Q: What does HSE06 give for a Bi–S defect pair (BiSi–SSi) in diamond cubic elemental silicon (charge 0, spin 1/2, about Cs symmetry, nucleus: Si with 1 S at 2.33 Å and 3 Si at 2.33 to 2.35 Å, with the most spin, mean of 2 alike) (remark: probably depends on the cell's size; the isotropic part lacks core polarization)?
A: The ²⁹Si principal hyperfine coupling constant (smallest in magnitude) is -19.5 MHz, the median-magnitude eigenvalue of A(²⁹Si) is -19.8 MHz and the largest-magnitude principal value of the ²⁹Si hyperfine tensor is -51.8 MHz.